DFT results

Compound & System & Theory & Remark & Result \\
\hline
amorphous indium gallium zinc oxide with an atomic ratio of In:Ga:Zn = 1:4:1 & Ga atom (bonded to 4 O; 3.33 Å from the defect) at an O vacancy holding one H (charge +1; as H on metal; the missing O was bonded to 3 Ga and 1 Zn; nearest metals Ga at 1.8 Å, Ga at 2.0 Å, Ga at 2.4 Å, Zn at 2.6 Å and Ga at 3.6 Å) & HSE06 on r²SCAN geometries & such values missed their lab check; a learned potential made the glass & ⁷¹Ga QCC (C_Q) 11.6 MHz \\
amorphous indium gallium oxide with an atomic In:Ga ratio of 1:2 & Ga atom (bonded to 4 O; 3.48 Å from the defect) at an O vacancy (charge +2; the missing O was bonded to 1 In and 3 Ga; nearest metals Ga at 1.8 Å, Ga at 2.3 Å, In at 2.8 Å, Ga at 3.2 Å and Ga at 3.5 Å) & HSE06 on r²SCAN geometries & such values missed their lab check; a learned potential made the glass & ⁷¹Ga QCC (C_Q) -13.3 MHz \\
amorphous gallium zinc oxide with an atomic Ga:Zn ratio of 2:1 & Ga atom (bonded to 4 O and 1 H; to 4 O without the defect; 2.10 Å from the defect) at an O vacancy with one H 2.0 Å away (charge -1; as H on metal; the missing O was bonded to 2 Ga and 2 Zn; the metals nearest to the vacant site are Ga at 1.5 Å, Zn at 1.6 Å, Ga at 2.0 Å, Zn at 2.7 Å and Zn at 2.8 Å) & HSE06 on r²SCAN geometries & such values missed their lab check; a learned potential made the glass; metals trap two of the electrons & ⁷¹Ga QCC (C_Q) 14.2 MHz \\
amorphous indium gallium oxide with an atomic In:Ga ratio of 1:5 & Ga atom (bonded to 5 O; 2.47 Å from the defect) at interstitial H (charge -1; as a hydroxyl; nearest metals Ga at 2.5 Å, In at 2.7 Å, Ga at 2.7 Å, Ga at 2.9 Å and Ga at 2.9 Å) & LAK on r²SCAN geometries & such values missed their lab check; a learned potential made the glass; metals trap two of the electrons, and in HSE06 such forms are almost never as stable as charge +1 & ⁷¹Ga QCC (C_Q) 6.5 MHz \\
non-crystalline Ga$_2$O$_3$ & Ga atom (bonded to 5 O at 1.84 to 2.10 Å), defect-free, melt-quenched sample 6 & r2SCAN & such values missed their lab check; a learned potential made the glass; the sign means little, as η is near 1 & ⁷¹Ga QCC (C_Q) 15.1 MHz; asymmetry η$_Q$ of the quadrupole coupling tensor 0.99 \\
amorphous gallium zinc oxide with an atomic Ga:Zn ratio of 5:1 & Ga atom (bonded to 4 O; 3.84 Å from the defect) at an O vacancy with one H 2.9 Å away (charge -1; as H on metal; the missing O was bonded to 3 Ga; the metals nearest to the vacant site are Ga at 1.5 Å, Ga at 1.6 Å, Ga at 2.1 Å, Ga at 3.1 Å and Ga at 3.5 Å) & r2SCAN & such values missed their lab check; a learned potential made the glass; metals trap two of the electrons & ⁷¹Ga QCC (C_Q) -17.4 MHz; asymmetry η$_Q$ of the quadrupole coupling tensor 0.22 \\
amorphous Ga-Zn oxide (Ga:Zn = 1:2) & Ga atom (bonded to 4 O at 1.81 to 1.88 Å), defect-free, quenched sample 5 & HSE06 on r²SCAN geometries & such values missed their lab check; a learned potential made the glass & ⁷¹Ga QCC (C_Q) -11.9 MHz \\
amorphous In-Ga-Zn oxide (In:Ga:Zn = 2:3:1) & Ga atom (neighbours O at 1.87, 1.87 and 1.88 Å; H at 1.58 Å; nearest metal Ga at 3.04 Å; 1.58 Å from the defect) at an O vacancy holding one H (charge +1; as H on metal; the missing O was bonded to 2 Ga and 1 Zn; nearest metals Ga at 1.7 Å, Zn at 2.2 Å, Ga at 2.2 Å, Zn at 2.8 Å and Ga at 3.2 Å) & HSE06 on r²SCAN geometries & such values missed their lab check; a learned potential made the glass; includes a lasting rearrangement of the glass & ⁷¹Ga QCC (C_Q) 18.9 MHz; asymmetry η$_Q$ of the quadrupole coupling tensor 0.78 \\
amorphous indium gallium oxide with an atomic In:Ga ratio of 1:1 & Ga atom (with a share of the trapped electrons; neighbours O at 1.89, 1.91 and 1.93 Å; nearest metal Ga at 2.58 Å; 1.56 Å from the defect) at an O vacancy holding one H (charge -1; as H on metal; the missing O was bonded to 1 In and 2 Ga; nearest metals Ga at 1.6 Å, Ga at 1.6 Å, In at 2.3 Å, In at 3.4 Å and Ga at 3.6 Å) & LAK on r²SCAN geometries & such values missed their lab check; a learned potential made the glass; metals trap two of the electrons, and in HSE06 such forms are almost never as stable as charge +1 & ⁷¹Ga QCC (C_Q) 25.9 MHz; asymmetry η$_Q$ of the quadrupole coupling tensor 0.62 \\